Compound & Space group & Method & Density-of-states mass of the holes in HSE06 [mₑ] \\
\hline
tetragonal In$_{3}$CuP$_{2}$Te$_{2}$ & P$\bar{4}$m2 & HSE06 with spin-orbit coupling where it matters, at 300 K & 0.30 \\
monoclinic Ag$_{2}$SiS$_{3}$ & P2$_{1}$/c & HSE06 with spin-orbit coupling where it matters, at 300 K & 2.73 \\
tetragonal BaGe$_{2}$P$_{2}$ & P4$_{2}$mc & HSE06 with spin-orbit coupling where it matters, at 300 K & 0.33 \\
Cu2ZnGeTe2S2 & C2 & HSE06 with spin-orbit coupling where it matters, at 300 K & 0.63 \\
tetragonal In$_{2}$ZnGeN$_{4}$ & I$\bar{4}$2m & HSE06 with spin-orbit coupling where it matters, at 300 K & 1.63 \\
Ag2Al2Te3S & C2 & HSE06 with spin-orbit coupling where it matters, at 300 K & 0.56 \\
monoclinic Ga$_{2}$Cu$_{2}$Te$_{3}$S & C2 & HSE06 with spin-orbit coupling where it matters, at 300 K & 0.55 \\
orthorhombic AgTlS & Pnma & HSE06 with spin-orbit coupling where it matters, at 300 K & 1.02 \\
orthorhombic BiBaSe$_{3}$ & P2$_{1}$2$_{1}$2$_{1}$ & HSE06 with spin-orbit coupling where it matters, at 300 K & 1.53 \\
SrZn2N2 & P-3m1 & HSE06 with spin-orbit coupling where it matters, at 300 K & 1.30 \\
monoclinic HgAg$_{2}$SiTeSe$_{3}$ & Cm & HSE06 with spin-orbit coupling where it matters, at 300 K & 1.46 \\
IrSb2 & P21/c & HSE06 with spin-orbit coupling where it matters, at 300 K & 0.87 \\
orthorhombic CaSrGe & Pnma & HSE06 with spin-orbit coupling where it matters, at 300 K & 1.27 \\
orthorhombic Sc$_{2}$BaTe$_{4}$ & Pnma & HSE06 with spin-orbit coupling where it matters, at 300 K & 0.39 \\
α-silver antimony sulfide & C2/c & HSE06 with spin-orbit coupling where it matters, at 300 K & 2.50 \\
Ag2Ga2Te3S & C2 & HSE06 with spin-orbit coupling where it matters, at 300 K & 0.41 \\